crystal; symmetry; functional; remark; ΔE_mix vs. P21/m AsSBr and P21/m AsSeBr [meV per atom]
As2SeSBr2; Pm; BEEF-vdW; -; 2.680
As4SeS3Br4; Cm; DFT (LDA); doubtful: the cell and its end members may not have kept one structure; 1.131